{"compound": "MgClF", "space_group": "P4/nmm", "method": "a learned potential, on a structure that the potential relaxed and DFT didn't", "MLIP-relaxed volume (no DFT relaxation) [Å3/atom]": 14.91, "MLIP formation energy (MLIP-relaxed structure, no DFT relaxation) [eV/atom]": -2.873, "energy relative to competing phases from a machine-learning potential, on a geometry optimized with the potential but not with DFT [meV atom⁻¹]": 183}
{"compound": "Ta4NaCs3N8", "space_group": "P1", "method": "a learned potential, on a structure that the potential relaxed and DFT didn't", "MLIP-relaxed volume (no DFT relaxation) [Å3/atom]": 19.75, "MLIP formation energy (MLIP-relaxed structure, no DFT relaxation) [eV/atom]": -0.907, "energy relative to competing phases from a machine-learning potential, on a geometry optimized with the potential but not with DFT [meV atom⁻¹]": 47}
{"compound": "RuMgSrLiSi", "space_group": "P4/nmm", "method": "a learned potential, on a structure that the potential relaxed and DFT didn't", "MLIP-relaxed volume (no DFT relaxation) [Å3/atom]": 21.79, "MLIP formation energy (MLIP-relaxed structure, no DFT relaxation) [eV/atom]": -0.328, "energy relative to competing phases from a machine-learning potential, on a geometry optimized with the potential but not with DFT [meV atom⁻¹]": 33}
{"compound": "ZrMgN2", "space_group": "P3m1", "method": "a learned potential, on a structure that the potential relaxed and DFT didn't", "MLIP-relaxed volume (no DFT relaxation) [Å3/atom]": 12.59, "MLIP formation energy (MLIP-relaxed structure, no DFT relaxation) [eV/atom]": -1.433, "energy relative to competing phases from a machine-learning potential, on a geometry optimized with the potential but not with DFT [meV atom⁻¹]": 108}
{"compound": "Tc4Cr4Mo4Si23", "space_group": "P1", "method": "a learned potential, on a structure that the potential relaxed and DFT didn't", "MLIP-relaxed volume (no DFT relaxation) [Å3/atom]": 12.81, "MLIP formation energy (MLIP-relaxed structure, no DFT relaxation) [eV/atom]": -0.383, "energy relative to competing phases from a machine-learning potential, on a geometry optimized with the potential but not with DFT [meV atom⁻¹]": 48}
{"compound": "GeB2O4", "space_group": "Cm", "method": "a learned potential, on a structure that the potential relaxed and DFT didn't", "MLIP-relaxed volume (no DFT relaxation) [Å3/atom]": 9.16, "MLIP formation energy (MLIP-relaxed structure, no DFT relaxation) [eV/atom]": -2.175, "energy relative to competing phases from a machine-learning potential, on a geometry optimized with the potential but not with DFT [meV atom⁻¹]": 174}
{"compound": "Hf2Nb3AlSi2As", "space_group": "Pnma", "method": "a learned potential, on a structure that the potential relaxed and DFT didn't", "MLIP-relaxed volume (no DFT relaxation) [Å3/atom]": 16.76, "MLIP formation energy (MLIP-relaxed structure, no DFT relaxation) [eV/atom]": -0.751, "energy relative to competing phases from a machine-learning potential, on a geometry optimized with the potential but not with DFT [meV atom⁻¹]": 56}
{"compound": "TlTa2Hf2Te2", "space_group": "I4/mmm", "method": "a learned potential, on a structure that the potential relaxed and DFT didn't", "MLIP-relaxed volume (no DFT relaxation) [Å3/atom]": 25.84, "MLIP formation energy (MLIP-relaxed structure, no DFT relaxation) [eV/atom]": -0.381, "energy relative to competing phases from a machine-learning potential, on a geometry optimized with the potential but not with DFT [meV atom⁻¹]": 119}